Simulation summary

Ti5Rh4Pt [P4/mmm], (101) surface, 5.7 Å film by HSE => near-Fermi-level density of states (DOS, window half-width ≈ 0.2 eV) 0.590 states/eV per atom
cubic CuNiTe [F-43m] by LDA => near-Fermi-level density of states (DOS, window half-width ≈ 0.2 eV) 0.517 states/eV per atom, ⟨v_F⟩ 5.925 10⁵ m/s
orthorhombic AlAuCaSr(110) slab [Amm2], film 6.2 angstroms in thickness by r2SCAN+D3(BJ)+SOC => near-Fermi-level density of states (DOS, window half-width ≈ 0.2 eV) 0.797 states/eV per atom
SnAuPdSb, (11-20)-oriented film, ~8 Å thick, outermost Sn replaced by Pb by r²SCAN => near-Fermi-level density of states (DOS, window half-width ≈ 0.2 eV) 0.424 states/eV per atom